DFT results

crystal	space group	system	theory	remark	result
L12 scandium trialuminide	-	-	PET-OMAD-S (machine-learned potential)	-	longitudinal sound velocity vl (polycrystalline) 7.310 km/s; polycrystalline transverse sound velocity 4.476 km/s; Debye characteristic temperature from elastic data 573.7 K
2H-AgCoO2	P63/mmc	-	PET-OMAD-S (machine-learned potential)	without LO-TO splitting	maximum zone-center phonon frequency (no LO-TO splitting) 647 cm⁻¹
Li4I3Br	Pm-3m	-	GGA-PBEsol	-	bulk modulus B0 24 GPa
RuIr	R-3m	on the lattice of RuNi	LDA	-	electronic density of states near the Fermi level (within about 0.2 eV) 0.711 states/eV per atom; ⟨vF⟩ 8.636 10⁵ m/s